First-principles data

| Crystal | System | Method | Remark | Initial-state part of the F 1s shift (relative to F bonded to C in gaseous C4F6, 1.35 Å from its heavy neighbour) [eV] |
|---|---|---|---|---|
| bare β-Si3N4(0001) | F atom (bonded to C, and to Si of the surface) of intact adsorbed hexafluorobutadiene, coverage 0.67 per nm² | r2SCAN ΔSCF on r2SCAN+rVV10 geometries | not checked against measurements; the surface is metastable, as it has a lower form; at best metastable, as a reacted form is lower | 3.62 |